Computed values

| Formula | Symmetry | Method | Electronic DOS in a window of about ±0.2 eV centered on the Fermi energy [states/eV per atom] |
|---|---|---|---|
| C₃MoNbV₂ | R3m | LDA (VWN) | 0.589 |